amorphous indium zinc oxide with an atomic In:Zn ratio of 1:5, Zn atom (bonded to 3 O; to 4 O without the defect; 2.21 Å from the defect) at an O vacancy (charge 0; the missing O was bonded to 1 In and 3 Zn; nearest metals Zn at 1.7 Å, In at 1.8 Å, Zn at 2.1 Å, Zn at 2.2 Å and Zn at 3.2 Å) by r2SCAN meta-GGA (remark: such values missed their lab check; a learned potential made the glass; includes a lasting rearrangement of the glass) -> zinc-67 quadrupolar coupling C_Q 34.2 MHz, asymmetry parameter η of the electric field gradient tensor 0.44
aqueous-phase rupture of the Si–O linkage in Si(OH)3-OGe(OH)3, a cluster mimicking the oxide on SiGe, by the H2F3⁻ anion, plus 3 explicit H2O, etchant conc. 1 M, proceeding associatively by ωB97M-V/C-PCM//B3LYP-D4 (remark: this method missed its lab check; in ωB97M-V/SMD it lies below a neighboring minimum, so is no barrier from that side) -> Gibbs free energy of the second transition state (H transfer) relative to the separated reactants at 25 °C 25.8 kJ mol⁻¹, relative Gibbs energy of TS3 (Si-O scission and H transfer, 25 °C, separated reactants = 0) 19.7 kJ mol⁻¹
C_O-H complex near the a-Al2O3/a-InGa3Zn2O8 interface, 1.0 Å deep in a-InGa3Zn2O8, measured from interface 1 by TASK (remark: one site in one model; the glass itself may hold the carrier; the passivant doesn't stay bonded at the defect; includes a wider rearrangement of the stack; an unsure charge correction; its depth differs with its charge; the same calculation in HSE06 missed its lab check) -> E_t − E_v (+7/-1), a-InGa3Zn2O8 1.88 eV
β-gallium oxide, complex of a hydrogen interstitial defect and a gallium vacancy defect (H_i–v_Ga), Ga site with 4 O ligands, mean bond length 1.84 Å, net spin moment 2 μB when the charge is 0 and 1 μB when it is -1, metastable geometry at charge 0 by DD-r2SCAN (remark: one charge is never the lowest (negative U); the spin is unsure; the host also self-traps holes; such values missed their lab check) -> vertical luminescence energy for valence-band hole capture, initial defect charge -1 0.54 eV, vertical hole photoionization energy of the defect in charge state 0 3.36 eV
zirconium disilicide (ZrSi2) (Cmcm), carbon trapped by the zirconium vacancy, 3 Si and 1 Zr around the carbon atom by PBEsol on rescaled r2SCAN geometries (remark: not checked against measurements) -> binding energy E_b between the vacancy and the C interstitial (zero-point vibrations omitted, positive if binding is favourable) 1.11 eV, zero-point-corrected vacancy binding energy E_bind of interstitial C (ZPE from r2SCAN, positive when binding is favorable) 1.12 eV
interstitial O near SiO2-covered polar faces of GaN, 6.2 Å into the amorphous SiO2 from interface 1, the Ga face, (0001), of GaN against SiO2, bonded to 1 O + 1 Si at charge +1, bonded to 1 Ga + 1 Si at charge -2 by TASK (remark: one site in one model; its depth differs with its charge; the same calculation in HSE06 missed its lab check) -> effective U for charge state 0 0.36 eV, effective U for charge state -1 1.90 eV
a shorted capacitor of polar (Pca21) ZrO2 (001) between Ti-ended TiN(111) electrodes, 8 cation planes thick, rock-salt TiN strained to fit the film, abrupt single-domain model, polarization counted from cubic fluorite, with 1/2 N added for each outermost cation at its top interface, at the bottom electrode by r2SCAN+rVV10 (remark: this method missed its lab check; a band edge is near the Fermi level in r2SCAN+rVV10, so carriers may spill into the film; electrons in the film probably pin an interface's barrier; includes any change in the interface's bonding) -> change in electron barrier height on polarisation reversal (pointing away from the electrode minus towards it) 0.67 eV
4H-silicon carbide, complex of a nitrogen interstitial defect and a phosphorus atom occupying a silicon lattice site (N_i–P_Si), 4H polytype, charge +1, C1 symmetry, local vibrational mode: the 4th highest of 4, in a phonon gap by r2SCAN meta-GGA (remark: its lab check passed, but had no case like this) -> harmonic ¹⁴N → ¹⁵N isotope shift for the defect N atom -3.6 1/cm
bare (0001)-oriented β-Si3N4 surface, N atom (bonded to 2 C and W, and to Si of the surface; one of 2 alike) of intact adsorbed W(NtBu)2(NMe2)2, areal coverage of 0.67 per square nanometer by r2SCAN ΔSCF on r2SCAN+rVV10 geometries (remark: not checked against measurements; the surface is metastable, as it has a lower form; partly dissociated, with a bond stretched by over 18%) -> N 1s core-level shift relative to N bonded to 2 C and W in gas-phase W(NtBu)2(NMe2)2 1.46 eV, initial-state part of the N 1s shift (relative to N bonded to 2 C and W in gaseous W(NtBu)2(NMe2)2) 2.56 eV, final-state (screening) part of the N 1s shift (relative to N bonded to 2 C and W in gaseous W(NtBu)2(NMe2)2) -1.10 eV
wurtzite gallium nitride, complex of a boron atom occupying a gallium lattice site and an arsenic atom occupying a nitrogen lattice site (BGa–AsN), charge +1, Cs symmetry, local vibrational mode: the 3rd highest of 7, mostly of atoms other than the defect's B, in a phonon gap by HSE06 at r2SCAN's lattice (remark: its lab check passed, but had no case like this) -> harmonic frequency ω 499 1/cm
an adatom of Al on the S face on free-standing monolayer WSSe (Janus 2H) by r2SCAN+rVV10 (remark: depends on the cell's size; the carrier is lower when delocalised; such values missed their lab check) -> (-/0) level relative to the valence band maximum 2.28 eV, (-/0) level's depth below the conduction band minimum -0.43 eV, absolute (0/-1) transition level (vacuum level = 0) -3.38 eV
one extra Ge atom in organosilicate glass (SiCOH) with a 1:1 methyl:Si ratio, charge state q = +1, electron chemical potential at midgap, average over the cells' most stable sites by r2SCAN meta-GGA (remark: not checked against measurements; the glass is a bond-switching model) -> solution energy relative to bulk Ge 3.54 eV, E_sol (ref. free Ge atom) -0.34 eV
the aqueous cleavage of the Si-N bond of Si(OSi(OH)3)(OH)2-NHSiH3 (a cluster model of nitride with silica on it) by HO2⁻ (keeping its O-O bond), 3 further explicit waters, etchant at 1 mol/L, associative path by ωB97M-V/C-PCM//B3LYP-D4 (remark: this method missed its lab check) -> G(product complex) − G(separated reactants) at 25 °C -39.9 kJ mol⁻¹
Zn2SnO4 (P4122) with 6.25% of the O sites occupied by F (3.1×10²¹ cm⁻³), ordered neutral dopants, site coordinated by 3 Zn + 1 Sn, undoped-host r2SCAN lattice, point symmetry 1, no SOC by LAK on r2SCAN geometries (remark: the same calculation in HSE06 missed its lab check; another form is close in energy, and other methods may prefer it) -> theoretical E_g(charged) − E_g(neutral) for the undoped host with as many extra electrons in jellium -0.020 eV, blue shift of the absorption edge of the undoped host at the same electron concentration in jellium 1.897 eV, m*_e,opt of the undoped host at matched carrier density with jellium compensation 0.571 m_0, intraband plasma frequency of the pure host at equal electron doping with a homogeneous neutralizing background 2.73 eV
P-doped Rh(111)/bcc Ta(110) coincidence interface, Γ = 1/0.75 atoms/nm², 6:5 interface supercell, twisted by 19.5°, Ta lattice strained -0.4% and -2.4% by r2SCAN meta-GGA (remark: not checked against measurements; an idealized interface, with no sites tried inside the Ta) -> lowest segregation energy, referenced to a substitutional site in bulk Rh (negative values favour segregation) -0.87 eV
amorphous indium gallium oxide with an atomic In:Ga ratio of 2:1, O atom (bonded to 2 In and 1 Ga; 1.99 Å from the defect) at interstitial H (charge -1; as a hydroxyl; nearest metals Ga at 2.6 Å, In at 2.7 Å, In at 2.7 Å, In at 2.8 Å and Ga at 3.0 Å) by HSE06 on r2SCAN geometries (remark: such values missed their lab check; a learned potential made the glass; it may ionize in a larger cell; metals trap two of the electrons, and in HSE06 such forms are almost never as stable as charge +1; the sign means little, as η is near 1) -> C_Q (e²qQ/h) of ¹⁷O 4.08 MHz
Ti(CH2)(CH3)* → Ti(CH3)* + CH2* on the Si/Ti-terminated C54-TiSi2(131) surface, indexed with a < b < c by harmonic transition-state theory on RPBE//rev-vdW-DF2 (remark: the saddle has no imaginary mode on a rigid slab) -> log10 of the forward rate constant in s⁻¹ at 200 °C 4.5, log10 of the forward rate constant in s⁻¹ at 300 °C 5.8, log10 of the forward rate constant in s⁻¹ at 400 °C 6.7, log10 of the reverse reaction rate per site in s⁻¹ at unit coverages and 300 °C 10.1
a-C:H network whose H atomic fraction is 36% (represented by C96H54), reaction C=C + NH3 → C(NH2)-CH of one molecule with one C=C bond, at one 1.36 Å bond picked for a low transition state, with the attacked C bonded to 3 C, and the double bond's other C to 3 C at angles of 117° and 124° to the bond by PBE0-D3(BJ) on r2SCAN+rVV10 geometries (remark: the glass is a bond-switching model) -> theoretical band gap at Γ of the host cell before the molecule is added 3.52 eV, theoretical E_g (supercell, Γ, pre-reaction complex) 3.56 eV, theoretical transition-state band gap at Γ 2.92 eV, theoretical zone-centre energy gap of the cell at the product geometry 3.69 eV
HI/Rh(111) (methylcyclopentadienyl precoverage 1.9 nm⁻²), slab cell with a surface area of 1.57 nm² by rev-vdW-DF2 (remark: a bond is so stretched that an adsorbate may be little more than its pieces; includes a transfer of charge that depends on the cell, and is probably overstated) -> minimum bond length from adsorbed-species hydrogen to surface rhodium 1.68 angstrom
Si(100)-2×1 with the dangling bond of every dimer atom saturated by one F, etch step F(g) → F (on the site's own Si), with the surface's Si-Si parted (the first reaction of F• near the Si-Si dimer bond of (*Si)2(*SiF)SiF; biaxially strained by -2%), A_cell = 1.14 nm² by r2SCAN+rVV10 (remark: this method missed its lab check on barriers; a barrierless path may exist; another bond may react more easily; semilocal DFT tends to lower or remove radicals' barriers; the etchant has already bound at the start; the saddle may be that of another motion) -> energy barrier measured from the path's initial state 0.29 eV, transition-state energy relative to the separated reactants -3.05 eV
m-zirconia, complex of a fluorine atom occupying an oxygen lattice site and a chlorine atom occupying an oxygen lattice site (FO–ClO), charge -1, spin 1/2, on the O site with 3 Zr at a mean 2.09 Å and the O site with 3 Zr at a mean 2.09 Å, about C1 symmetry, nucleus: Zr with 5 O at 2.11 to 2.27 Å, 1 F at 2.35 Å and 1 Cl at 2.41 Å, 4.52 Å from the atom with the most spin by HSE06 hybrid DFT (remark: not checked against measurements; this charge is never the stable one) -> ⁹¹Zr quadrupole coupling constant C_Q -42.6 MHz, η_Q 0.50
the reactant complex of the gas-phase abstraction Sn(CH3)4 + O → Sn(CH2)(CH3)3 + OH, triplet by PW6B95-D3(BJ)//ωB97X-D3(BJ) (remark: not checked against measurements) -> 298 K enthalpy referenced to the isolated reactants -4.5 kJ mol⁻¹
a single Sn adatom on bare α-Al2O3(0001) by r2SCAN+rVV10 -> nearest-neighbor O distance at the saddle point of the minimum-barrier hop 2.36 angstrom, adatom height at the transition state of the easiest hop, relative to the clean surface's outermost atom 1.96 angstrom, Bader charge at the saddle point for the most favorable hop 0.17 e, abs(μ_spin) on the adatom (Hirshfeld, easiest-hop saddle) 0.00 μ_B
zincblende cadmium telluride, complex of a phosphorus atom occupying a tellurium lattice site and an arsenic atom occupying a tellurium lattice site (PTe–AsTe), charge +2, C1 symmetry, local vibrational mode: the highest of 5 found about its light atoms, mainly a stretch of As-P by HSE06 at r2SCAN's lattice (remark: the defect has a further local mode, which wasn't calculated) -> vibrational wavenumber in the harmonic approximation using a cell with 64 sites and a single k point 340 1/cm
thermal ALD of Ru on Ru(10-11) from Ru(C6H6)(chd), then O2, then H2, doses: 10 Pa for 2 s then 100 Pa for 10 s then 100 Pa for 10 s, with 5 s purges, chd: 1,3-cyclohexadiene by a mean-field microkinetic model on RPBE//rev-vdW-DF2 (worse than guessing on published processes) (remark: this model missed its lab check; the model has no sink for the precursor's carbon, so any that stays limits growth; saturation is unsure, as dense layers rebuild the surface; etching; that may be false, as this functional puts deposition too far uphill) -> net Ru loading per cycle at T = 300 °C -0.22 atoms/nm²
indium oxide (In2O3) (Ia-3), bixbyite-type, (011)[100] shear, remaining stresses relaxed by r2SCAN meta-GGA (remark: on a coarse k-mesh that may miss the band edges) -> energy gap E_g at the strain of maximum r2SCAN stress 1.18 eV
HZO (HfZrO4) (Pc), complex of an yttrium atom occupying a hafnium lattice site and a fluorine atom occupying an oxygen lattice site (YHf–FO), polar orthorhombic phase, Hf and Zr in alternate (001) planes, charge -1, spin 1/2, on the O site with 1 Hf and 2 Zr at a mean 2.11 Å, about C1 symmetry, nucleus: O with 2 Zr at 2.14 to 2.17 Å and 2 Hf at 2.14 to 2.19 Å, 2.17 Å from the atom with the most spin by HSE06 hybrid DFT (remark: this charge is never the stable one) -> isotropic part of the ¹⁷O hyperfine tensor -2.72 MHz, A_dip(¹⁷O) (A∥ = A_iso + 2A_dip) -6.87 MHz, e²qQ/h for ¹⁷O -0.76 MHz, η_Q 0.65, ∫(ρ↑ − ρ↓) dV over the atom's Voronoi cell 0.084 electrons, p-projected spin magnetization within the atom's PAW sphere 0.020 electrons
P-doped silica glass (PSG, atomic P/Si = 1/8, Si32P4O74 supercell), reaction P=O + H2 → P(H)-OH of one molecule with one P=O bond, one 1.45-Å P=O bond, selected as giving a low product energy, whose attacked P carries 4 O and whose double-bonded O carries 1 P by rev-vdW-DF2 on r2SCAN+rVV10 geometries (remark: barely checked against measurements; the glass is a bond-switching model; other bonds change too; probably about 0.2 eV too low, to judge by coupled cluster on molecules; the highest of 2 saddles; a higher saddle may lie on the way) -> relative TS energy ΔE_TS (w.r.t. the gas-phase reactant and guest-free glass) 1.67 eV, energy barrier relative to the most stable pre-reaction complex at the bond 1.76 eV
layered hexagonal (held flat) ZnO with Ca on 8.33% of the cation sites, clamped to the wurtzite phase's (0001) plane at +3% biaxial strain, one quasi-random Zn44Ca4O48 cell by DFT-LDA (remark: not checked against measurements) -> cell parameter a 3.328 angstrom, lattice constant c 4.598 angstrom
H2O, assisted by NH3, cleaving the Si-Si bond of Si(OH)F-Si in water on an edge of a ten-atom silicon cluster capped with H modelling a (100) surface, plus 3 explicit H2O, etchant conc. 1 M, proceeding associatively by ωB97M-V/SMD//B3LYP-D4 (remark: this method missed its lab check) -> E_el(reactant complex) − E_el(separated reactants) -65.0 kJ mol⁻¹, ΔE_elec of TS1 (Si–O formation, H transfer) vs. separated reactants -20.7 kJ mol⁻¹, ΔE_elec of the first intermediate (adduct) vs. separated reactants -71.4 kJ mol⁻¹, electronic energy of TS2 (Si–Si bond cleavage) relative to separated reactants -44.6 kJ mol⁻¹, relative electronic energy of the second intermediate (bond cleaved, new group at the center, separated reactants set to zero) -75.0 kJ mol⁻¹, E_elec(TS3, H transfer) − ΣE_elec(isolated reactants) -49.4 kJ mol⁻¹
Al3Ru2 (I4/mmm), zirconium atom occupying an aluminum lattice site (ZrAl), most favorable crystallographically distinct site by r2SCAN meta-GGA (remark: not checked against measurements) -> solution energy of Zr relative to bulk Zr and bulk Al -0.05 eV
ruthenium aluminide (RuAl) (Pm-3m), vacancy-mediated gallium diffusion, on the Ru sublattice, in a pair with one Ru vacancy by r2SCAN meta-GGA (remark: not checked against measurements) -> solute–vacancy binding energy (positive = attractive) 0.30 eV